According to r²SCAN with HSE06 band edges, Sm at the Ba position (Sm$_\text{Ba}$) in BaTiO$_{3}$ (barium titanium oxide) in C222$_{1}$, no. 20 (site 8c at 0.01 0.33 0.1) (remark: further charges may be stable) has a number of unpaired electrons outside 4f shells in charge state +1 of 0.00 and a number of unpaired electrons outside 4f shells in charge state 0 of 1.

According to r²SCAN+rVV10 with HSE06 band edges, Pr on Ag's site in AgCuZnSnSe4 in I-4 (remark: further charges may be stable) has a number of unpaired electrons outside 4f shells in charge state +2 of 0.00, a number of unpaired electrons outside 4f shells in charge state +1 of 1 and a number of unpaired electrons outside 4f shells in charge state 0 of 0.00.

At the r²SCAN with HSE06 band edges level, a Nd-site vacancy (V$_\text{Nd}$) in β-RbNdMo$_{2}$O$_{8}$ (remark: further charges may be stable) shows a number of unpaired electrons outside 4f shells in charge state +1 of 2, a number of unpaired electrons outside 4f shells in charge state 0 of 1, a number of unpaired electrons outside 4f shells in charge state -1 of 0.00, a number of unpaired electrons outside 4f shells in charge state -2 of 1 and a number of unpaired electrons outside 4f shells in charge state -3 of 0.00.

According to r²SCAN with HSE06 band edges, Tb at the Sr position (Tb$_\text{Sr}$) in Sr$_{2}$GeO$_{4}$ (strontium orthogermanate) in P2$_{1}$/c, no. 14 (site 4e at 0.02 0.0 0.3) has a number of unpaired electrons outside 4f shells in charge state +1 of 0.00, a number of unpaired electrons outside 4f shells in charge state 0 of 1 and a number of unpaired electrons outside 4f shells in charge state -1 of 0.00.